DFT results

Q: What does transition-state theory on optB88-vdW//r²SCAN+rVV10 give for the reaction O-H* + MoCl5 → O-MoCl4* + HCl at a full inhibitor layer of trimethoxy(propyl)silane (bound by Si(nPr)(OMe)3 + H* → SiC5H13O2* + CH4O; 2.8 per nm²) on amorphous SiO2 with 4.1 OH per nm² (1.45 nm² cell, gas at 10 Pa) (remark: not checked against measurements; a higher saddle may lie on the way; one patch of a glass that a learned potential made; the slab has a lower form; with estimated vibrations)?
A: The log10(net TOF / s⁻¹) at 250 °C, without competing reactions is -23.7, the log10(net TOF / s⁻¹) at 400 °C, without competing reactions is -18.5 and the log10(net TOF / s⁻¹) at 550 °C, without competing reactions is -15.2.

Task: estimate the transition-state theory on optB88-vdW//r²SCAN+rVV10 result for the reaction OH* + BuSH → SBu* + H2O (BuSH = butanethiol) on OH/NH-covered β-Si3N4(0001), with 6.0 OH nm⁻² and 6.0 NH nm⁻² (1.50 nm² surface unit cell, gas-phase pressure of 10 Pa) (remark: r2SCAN+rVV10 missed its lab check on sticking probabilities; the slab has a lower form).
Answer: log10(net TOF / s⁻¹) at 150 °C, without competing reactions -22.5, log10(net TOF / s⁻¹) at 250 °C, without competing reactions -18.5, log10(net TOF / s⁻¹) at 350 °C, without competing reactions -15.8 and log10(net TOF / s⁻¹) at 450 °C, without competing reactions -13.9

Task: estimate the transition-state theory on HSE06-D3(BJ)//r²SCAN+rVV10 result for the reaction O-H* + HfCp2Me2 → O-Hf(C5H5)Me2* + CpH (HfCp2Me2 = bis(cyclopentadienyl)dimethylhafnium) at a full inhibitor layer of bis(dimethylamino)dimethylsilane (bound by SiMe2(NMe2)2 + H* → SiC4H12N* + C2H7N; 1.7 per nm²) on amorphous HfO2 with 6.7 OH per nm² (1.19 nm² cell, gas at 10 Pa) (remark: not checked against measurements; an upper limit; from a constrained structure, not a true saddle; includes a rearrangement of the surface; one patch of a glass that a learned potential made; the final products' energy is unknown; the true top may be higher; with estimated vibrations).
Answer: log10(net TOF / s⁻¹) at 150 °C, without competing reactions -25.5, log10(net TOF / s⁻¹) at 250 °C, without competing reactions -21.2 and log10(net TOF / s⁻¹) at 350 °C, without competing reactions -18.2

Task: estimate the transition-state theory on rev-vdW-DF2//r²SCAN+rVV10 result for the reaction Ru(tmm)(CO)3 → Ru(tmm)(CO)2* + CO (Ru(tmm)(CO)3 = tricarbonyl(trimethylenemethane)ruthenium) at a full inhibitor layer of aniline (bound by aniline + OH* → C6H6N* + H2O; 3.9 per nm²) on amorphous Ta2O5 with 4.7 OH/nm² (1.27 nm² surface unit cell, gas-phase pressure of 10 Pa) (remark: not checked against measurements; from a constrained structure, not a true saddle; one patch of a glass that a learned potential made; the final products' energy is unknown; the slab has a lower form; with estimated vibrations).
Answer: log10(net TOF / s⁻¹) at 150 °C, without competing reactions -46.9, log10(net TOF / s⁻¹) at 250 °C, without competing reactions -38.1 and log10(net TOF / s⁻¹) at 350 °C, without competing reactions -32.1

Q: What does transition-state theory on HSE06-D3(BJ)//r²SCAN+rVV10 give for the reaction [C5H7O2]* + WCl5 → Cl* + [C5H7O2]WCl4* at a full inhibitor layer of acetylacetone (enol) (bound by Hacac + OH* → C5H7O2* + H2O; 3.6 per nm²), less one molecule per cell, on amorphous Al2O3 with 7.2 OH/nm² (1.11 nm² surface unit cell, gas-phase pressure of 10 Pa) (remark: not checked against measurements; a surface atom is drawn up, over an unknown barrier; from a constrained structure, not a true saddle; includes a rearrangement of the surface; one patch of a glass that a learned potential made; the product can fall back, so it assumes a further step that takes 1 s; the slab has a lower form; with estimated vibrations)?
A: The log10(net TOF / s⁻¹) at 250 °C, without competing reactions is -1.3, the log10(net TOF / s⁻¹) at 400 °C, without competing reactions is -4.2 and the log10(net TOF / s⁻¹) at 550 °C, without competing reactions is -6.0.

Q: What does transition-state theory on optB88-vdW//r²SCAN+rVV10 give for the reaction [C6H6N]* + TiCl4 → Cl* + [C6H6N]TiCl3 at a full inhibitor layer of aniline (bound by aniline → C6H6N* + ½ H2; 4.5 per nm²) on clean TiN(100) (1.78 nm² surface unit cell, gas-phase pressure of 10 Pa) (remark: not checked against measurements; from a constrained structure, not a true saddle; its electronic state is in doubt; the true top may be higher; with estimated vibrations)?
A: The log10(net TOF / s⁻¹) at 150 °C, without competing reactions is -26.1, the log10(net TOF / s⁻¹) at 250 °C, without competing reactions is -21.4 and the log10(net TOF / s⁻¹) at 350 °C, without competing reactions is -18.1.

Task: estimate the transition-state theory on rev-vdW-DF2//r²SCAN+rVV10 result for the reaction Mo(MeCp)(CO)2(NO) → O* + C8H7MoNO2* (Mo(MeCp)(CO)2(NO) = dicarbonyl(methylcyclopentadienyl)(nitrosyl)molybdenum) at a full inhibitor layer of acetylacetone (enol) (bound by Hacac → C5H7O2* + ½ H2; 2.7 per nm²) on bare W(110) (1.48 nm² cell, gas at 10 Pa) (remark: not checked against measurements; a spectator ligand has slipped on or left its metal; from a constrained structure, not a true saddle; the top may be a constrained point on the way into the layer; with estimated vibrations).
Answer: log10(net TOF / s⁻¹) at 150 °C, without competing reactions -10.4, log10(net TOF / s⁻¹) at 250 °C, without competing reactions -9.4 and log10(net TOF / s⁻¹) at 350 °C, without competing reactions -9.1

Q: What does transition-state theory on rev-vdW-DF2//r²SCAN+rVV10 give for the reaction HfI4 → HfI3* + I* on hydroxylated monoclinic ZrO2(-111), with 4.5 bridging OH per nm² (1.33 nm² cell, gas at 10 Pa) (remark: this method missed its lab check on sticking probabilities; includes a rearrangement of the surface; the product can fall back, so it assumes a further step that takes 1 s)?
A: The log10(net TOF / s⁻¹) at 150 °C, without competing reactions is -0.4, the log10(net TOF / s⁻¹) at 250 °C, without competing reactions is -0.3, the log10(net TOF / s⁻¹) at 350 °C, without competing reactions is -0.2 and the log10(net TOF / s⁻¹) at 450 °C, without competing reactions is -0.2.

Q: What does transition-state theory on optB88-vdW//r²SCAN+rVV10 give for the reaction Hf(NEtMe)4 → Hf(NEtMe)3* + NEtMe* (Hf(NEtMe)4 = tetrakis(ethylmethylamido)hafnium) at a full inhibitor layer of butanethiol (bound by BuSH → C4H9S* + ½ H2; 5.7 per nm²) on clean ruthenium (0001) surface (1.57 nm² surface unit cell, gas-phase pressure of 10 Pa) (remark: not checked against measurements; a surface atom is drawn up, over an unknown barrier; from a constrained structure, not a true saddle; the final products' energy is unknown; the top may be a constrained point on the way into the layer; with estimated vibrations)?
A: The log10(net TOF / s⁻¹) at 150 °C, without competing reactions is -83.7, the log10(net TOF / s⁻¹) at 250 °C, without competing reactions is -69.1 and the log10(net TOF / s⁻¹) at 350 °C, without competing reactions is -59.1.

Task: estimate the transition-state theory on r²SCAN+rVV10 result for the reaction HfCp2Cl2 → Hf(C5H5)2Cl* + Cl* (HfCp2Cl2 = dichlorobis(cyclopentadienyl)hafnium) at a full inhibitor layer of acetylacetone (enol) (bound by Hacac → C5H7O2* + ½ H2; 2.7 per nm²), less one molecule per cell, on clean copper (111) surface (1.48 nm² surface unit cell, gas-phase pressure of 10 Pa) (remark: not checked against measurements; a lower path may exist; the inhibitors move aside, over an unknown barrier; the product can fall back, so it assumes a further step that takes 1 s; with estimated vibrations).
Answer: log10(net TOF / s⁻¹) at 150 °C, without competing reactions -7.6, log10(net TOF / s⁻¹) at 250 °C, without competing reactions -8.7 and log10(net TOF / s⁻¹) at 350 °C, without competing reactions -9.4

Task: estimate the transition-state theory on rev-vdW-DF2//r²SCAN+rVV10 result for the reaction Hthd → C11H19O2* + H* (by C-H scission; Hthd = 2,2,6,6-tetramethyl-3,5-heptanedione (enol)) on clean molybdenum (110) surface (1.54 nm² surface unit cell, gas-phase pressure of 10 Pa) (remark: this method missed its lab check on sticking probabilities; assumes that the H is carried off; with estimated vibrations).
Answer: log10(net TOF / s⁻¹) at 150 °C, without competing reactions 4.3, log10(net TOF / s⁻¹) at 250 °C, without competing reactions 4.2, log10(net TOF / s⁻¹) at 350 °C, without competing reactions 4.2 and log10(net TOF / s⁻¹) at 450 °C, without competing reactions 4.2